## monoclinic Al$_{4}$GeO$_{8}$ (C2/m)
GGA-PBEsol results
mean electronic relative permittivity: 3.261
long-wavelength refractive index (mean over directions): 1.806

## cubic KNaTa$_{2}$O$_{6}$ (Fm$\bar{3}$m), ε$_{biax}$ = -3% in the (001) plane
B1WC results
calculated smallest direct gap: 3.570 eV

## triclinic NaAlSnTe$_{3}$Se (P1)
AM05 results
volume: 35.5 Å³ per atom

## tetragonal aluminium niobate (AlNbO$_{4}$) (I$\bar{4}$m2), ε$_{biax}$ = +1% in the (001) plane
r²SCAN results
energy relative to the unstrained cell: 2.326 meV/atom
mean in-plane stress, positive in tension: 3.443 GPa

## BaIrRhO6 (P312), +0.5% uniaxial strain along [0001]
r²SCAN results
volume: 15.0 Å³ per atom

## KCuCl2 (R-3m)
B1WC results
calculated smallest direct gap: 4.954 eV

## rhombohedral ZnCdC$_{2}$N$_{4}$ (R$\bar{3}$m), superlattice with a 1 + 1 repeat
PET-OMat-S (machine-learned potential) results
bulk modulus: 95 GPa

## tetragonal Au$_{4}$Si (I$\bar{4}$2m)
vdW-DF3-opt1 results
volume: 17.9 Å³ per atom

## triclinic CsKSb$_{2}$SSe$_{3}$ (P1)
r²SCAN results
volume: 37.0 Å³ per atom

## trigonal SrMg$_{2}$As$_{2}$ (P$\bar{3}$m1)
B3LYP results
volume: 25.7 Å³ per atom

## monoclinic In$_{2}$SnSe$_{4}$ (C2/m)
PET-OMAD-S (machine-learned potential) results
bulk modulus: 42 GPa

## trigonal BTeF (P3m1)
HSE06+D3(BJ) results
remark: doubtful
hole mass (harmonic mean over directions): 0.264 m_e

## hexagonal V$_{2}$CGe (P6$_{3}$/mmc)
MS-B86bl results
density of states within about 0.2 eV of the Fermi level: 0.584 states/eV per atom

## tetragonal Mg$_{4}$ZnO$_{5}$ (I4/mmm)
GGA-PBEsol results
remark: without LO-TO splitting
highest zone-center phonon: 629 cm⁻¹

## tetragonal Cs$_{2}$Sr$_{2}$PBi (P4mm)
vdW-DF3-opt1 results
volume: 42.1 Å³ per atom

## cubic HfNi$_{4}$Pt (F$\bar{4}$3m)
SevenNet-l3i5 (machine-learned potential) results
volume: 12.8 Å³ per atom